Compound & Symmetry & Theory & Result \\
\hline
TlScTe₂ (thallium scandium telluride) & I4/mcm, No. 140 & HSE06 & calculated direct band gap 1.79 eV \\
CsFeO2 & Ima2 & r2SCAN+U+rVV10 & density 5.02 g/cm^3 \\
Na₃AuO₂ (sodium gold oxide) & P4₂/mnm, No. 136 & r2SCAN & formation energy per atom -1.20 eV atom⁻¹ \\
BaSrAg₄Se₄ (barium strontium silver selenide) & P4/mmm, No. 123 & HSEsol & net magnetization 0.00 μ_B/atom \\
LaGeI & P4/nmm & r2SCAN+rVV10 & volume per atom 30.8 Å³ per atom \\
ScMgB & Cmcm & r2SCAN & G-modulus 45 GPa; Young's modulus E 109 GPa \\
Cs₂ScVF₆ (cesium scandium vanadium fluoride) & I4/mmm, No. 139 & r2SCAN+U & net magnetization 0.00 μ_B/atom \\
CsRbCu₂O₂ (cesium rubidium copper oxide) & Immm, No. 71 & r2SCAN & net magnetization 0.00 μ_B/atom \\